{"formula": "cesium hexabromoselenate", "sg": "Fm-3m", "case": "(001) biaxial strain, ε = +1%", "xc": "PBE", "theoretical smallest direct gap [eV]": 1.803}
{"formula": "LaAl2BO6", "sg": "R32", "xc": "HSE06", "theoretical smallest direct gap [eV]": 4.727}
{"formula": "Sb2Se2Te", "sg": "R3m", "case": "(0001) biaxial strain, ε = +2%", "xc": "HSE06@PBE", "remark": "doubtful: the gap is so narrow that the bands may be crossed or inverted", "theoretical smallest direct gap [eV]": 0.099}
{"formula": "rock salt rubidium chloride", "sg": "Fm-3m", "experiment": "band gap 8.2 eV (rocksalt, 80 K, direct, Γ15(3/2)-Γ1 interband threshold, optical absorption)", "xc": "HSE06", "theoretical smallest direct gap [eV]": 6.059}
{"formula": "ordered ZrBr2.5Cl1.5", "sg": "P1", "case": "(010) biaxial strain, ε = +2.4%", "xc": "PBE+D3(BJ)", "theoretical smallest direct gap [eV]": 2.875}
{"formula": "Sn2GeSiO8", "sg": "P3m1", "xc": "AM05", "theoretical smallest direct gap [eV]": 1.789}
{"formula": "SrZr3O6", "sg": "R32", "xc": "HSE06", "remark": "doubtful: the step to a band edge, which was taken from another method's bands, may not hold here", "theoretical smallest direct gap [eV]": 0.487}
{"formula": "galena (lead sulfide)", "experiment": "smallest direct gap 0.41 eV (rocksalt, 300 K)", "xc": "GW (G0W0@LDA)", "theoretical smallest direct gap [eV]": 0.607}